V_O defect in amorphous In-Sn-Zn oxide, In/Sn/Zn = 4/1/1, E_F = E_CBM, μ = ½E(O2) | r2SCAN (remark: a learned potential made the glass; not checked against measurements) | standard deviation over sites of the formation energy (charge +2): 0.64 eV
a-Ga2O3 with interstitial Cl, E_F = E_CBM, μ = ½E(Cl2) | HISS (remark: a learned potential made the glass; not checked against measurements) | standard deviation over sites of the formation energy (charge -1): 0.39 eV
H at an O vacancy site in amorphous In Mg oxide with In and Mg in the atomic ratio 5:1, E_F − E_CBM = 0, vs. ½O2 and ½H2 | HSE06 (remark: a learned potential made the glass; not checked against measurements; only 6 of 12 sites gave a value; some of its traps are shallow in r2SCAN, and may ionise in a larger cell) | standard deviation over sites of the formation energy (charge -1): 0.81 eV
hydrogen substituting for oxygen (H_O) in amorphous InGaZnO4 generated with a cooling rate of 270 K/ps, E_F − E_CBM = 0, vs. ½O2 and ½H2 | DD-PBE0 (remark: a learned potential made the glass; not checked against measurements; some of its traps are shallow in r2SCAN, and may ionise in a larger cell; at some sites another trap is over 1 eV lower) | standard deviation over sites of the formation energy (charge -1): 0.58 eV
V_O defect in amorphous In-Ga-Zn oxide, In/Ga/Zn = 2/1/3, E_F = E_CBM, μ = ½E(O2) | HSE06 (relaxed in HSE06) (remark: a learned potential made the glass; not checked against measurements) | standard deviation over sites of the formation energy (charge +2): 0.77 eV
interstitial F in a non-crystalline In-Ga-Zn mixed oxide (In:Ga:Zn = 1:1:4 by moles of metal), E_F = E_CBM, μ = ½E(F2) | HSE06 (remark: a learned potential made the glass; not checked against measurements) | standard deviation over sites of the formation energy (charge -1): 0.23 eV
H_O (one H on an O site) in amorphous In-Hf-Zn oxide with In:Hf:Zn = 3:1:2, E_F − E_CBM = 0, vs. ½O2 and ½H2 | HSE06 (remark: a learned potential made the glass; not checked against measurements) | standard deviation over sites of the formation energy (charge +1): 0.27 eV
H_O (one H on an O site) in amorphous In-W-Zn oxide with In:W:Zn = 3:1:2, E_F − E_CBM = 0, vs. ½O2 and ½H2 | HISS (remark: a learned potential made the glass; not checked against measurements; single trapped electrons weren't searched, and may be lower in hybrids; at some sites another trap is over 1 eV lower) | standard deviation over sites of the formation energy (charge -1): 0.78 eV